formula & space group & case & observed & theory & remark & result \\
\hline
CsLiTeBr5Cl & P1 & - & - & HSE06 & - & calculated bandgap energy 3.37 eV \\
Cd1 Cu2 Se4 Si1 & Pmn21 & - & - & M08-SO & - & calculated bandgap energy 3.71 eV \\
Hg1 Mg2 Se5 Zn2 & R3m & +1% uniaxial strain along [11-20] & - & PET-OMat-S+D3(BJ) (machine-learned potential) & - & atomic volume 25.3 Å3/atom \\
SrCu3SO3 & Pm & - & - & PBEsol & - & enthalpy of formation -0.92 eV atom⁻¹ \\
C1 Ge13 & I-4m2 & +2% biaxial strain in the (001) plane, other dimensions held & - & r2SCAN & without LO-TO splitting & highest Γ-point phonon frequency 443 cm⁻¹ \\
Br5 I1 La2 & Cm & - & - & r2SCAN+D3(BJ) & - & enthalpy of formation -2.43 eV atom⁻¹ \\
Hg1 Pb4 S3 Se2 & I4mm & - & - & rev-vdW-DF2 & - & enthalpy of formation -0.50 eV atom⁻¹ \\
Al6 Ga3 Hf2 Zr1 & Fmmm & - & - & vdW-DF & - & atomic volume 18.3 Å3/atom \\
Cu1 In1 Mg2 S4 & I-42m & - & - & LDA & - & atomic volume 21.0 Å3/atom \\
O1 Te3 Zn4 & P-43m & +3% biaxial strain in the (001) plane & - & r2SCAN+SOC & - & atomic volume 24.0 Å3/atom \\
Cu2 Hg1 Pb1 Te4 & I-42m & - & - & rev-vdW-DF2 & - & D(E) averaged from about 0.2 eV below to about 0.2 eV above EF 0.324 states/eV per atom \\
Cu2 Se3 Si1 & Imm2 & - & Cu2 Se3 Si1 (β, monoclinic, Cc): density = 5.237 g/cm³ (X-ray density) & r2SCAN & - & cell parameter a 3.888 Å; cell parameter along the b axis 11.55 Å; unit-cell edge length c 5.535 Å; ρ 5.239 g/cm³; mean nearest-neighbour distance 2.327 Å; minimum first-shell distance around Si 2.259 Å \\
trigonal selenium & - & - & - & rev-vdW-DF2 & - & lowest zone-center optical phonon frequency (negative if imaginary) 114.3 cm⁻¹ \\
TaGa2Al3 & P-4m2 & - & - & HISS & - & calculated bandgap energy 0.00 eV \\
Ge1 In1 Na1 O4 & I-4 & - & - & MACE-MPA-0 (machine-learned potential) & - & atomic volume 17.0 Å3/atom \\
Ag1 Pd1 Sn1 & Pmc21 & on the lattice of AgInSn & - & r2SCAN & doubtful: a control may not isolate what it is meant to, or may not be quite as described & D(E) averaged from about 0.4 eV below to about 0.4 eV above EF 0.440 states/eV per atom; orientationally averaged unscreened plasma frequency 5.093 eV; direction-averaged ρλ 13.74 10⁻¹⁶ Ω m² \\
As5 Ga1 In4 & I-4 & - & - & r2SCAN & doubtful: the gap is so narrow that the bands may be inverted & electron effective mass 0.01 m_0 \\
Sb2S3 & P-1 & - & Sb2S3 (orthorhombic, Pnma): density = 4.64 g/cm³ & rVV10 & - & cell parameter a 6.354 Å; cell parameter along the b axis 8.731 Å; unit-cell edge length c 10.60 Å; ρ 3.949 g/cm³; mean nearest-neighbour distance 2.499 Å \\
Al1 Rh2 W1 & I4/mmm & on the lattice of TaRh2Al & - & HISS & - & D(E) averaged from about 0.2 eV below to about 0.2 eV above EF 0.761 states/eV per atom; average band velocity magnitude at EF 3.110 10⁵ m/s \\
HfPt3S8 & P-3m1 & +3% biaxial strain in the (0001) plane, other dimensions held & - & r2SCAN+D3(BJ) & - & mean nearest-neighbour distance 2.452 Å; minimum first-shell distance around Pt 2.417 Å; maximum distance from Pt to its first-shell neighbors 2.422 Å \\
Mo1 S4 Zr1 & Pm & - & - & r2SCAN+D3(BJ) & - & D(E) averaged from about 0.2 eV below to about 0.2 eV above EF 0.571 states/eV per atom \\
Na6OSe2 & P-3m1 & - & - & r2SCAN+D4 & - & atomic volume 19.8 Å3/atom \\
Sr2Bi2O7 & Imma & -2.4% uniaxial strain along [001] & - & M06-SX & - & calculated bandgap energy 2.28 eV \\
Ga1 N4 Sc2 Y1 & C2/m & - & - & PET-OMat-S (machine-learned potential) & - & enthalpy of formation -1.35 eV atom⁻¹ \\